Calculated properties

transition-state theory on optB88-vdW//r²SCAN+rVV10 run on Cl-passivated Si(100)-2×1 with each dimer atom bonded to one Cl, PCl3 adsorbed, 1.18 nm² cell (remark: not checked against measurements) finished: lg(k_des/s⁻¹), molecular desorption, T = 150 °C = 12.5
transition-state theory on rev-vdW-DF2//r²SCAN+rVV10 run on model SiOCH: methylated a-SiO2, 2.8 Si-CH3 nm⁻², 1.4 OH nm⁻², (benzene)(1,3-cyclohexadiene)ruthenium adsorbed on a full inhibitor layer of bis(dimethylamino)dimethylsilane (bound by SiMe2(NMe2)2 + H* → SiC4H12N* + C2H7N; 0.7 per nm²), 1.45 nm² cell (remark: not checked against measurements; one patch of a glass that a learned potential made; the slab may have a lower form; with estimated vibrations) finished: lg(k_des/s⁻¹), molecular desorption, T = 150 °C = 12.0